GGA-PBEsol gives Ir2Co3 (space group C2/m) a density of states within about 0.4 eV of the Fermi level of 1.347 states/eV per atom, a spin polarisation near the Fermi level of -18.36 % and a largest spin moment on one atom of 1.626 μB.